CuAu-ordered In₀.₅Al₀.₅As (#115) | r²SCAN+rVV10 | distance to the next valence band 0.00 eV
C16H13Cl (P-1) | r²SCAN+rVV10 | distance to the next valence band 0.03 eV
MgCuAs (P4/nmm) | DFT-r2SCAN | distance to the next valence band 0.00 eV
C₅H₁₃N₃O₅ (#4) | r²SCAN+rVV10 | distance to the next valence band 0.00 eV
Li₃DyP₂ (#164) | DFT-r2SCAN | distance to the next valence band 0.17 eV
NaHIBr (Cm) | r²SCAN+rVV10 | distance to the next valence band 0.01 eV
Zr₅Ti₇O₂₄ (#3) | DFT-r2SCAN | distance to the next valence band 0.00 eV
C₁₀H₉FN₂O₄ (#2) | r²SCAN+rVV10 | distance to the next valence band 0.01 eV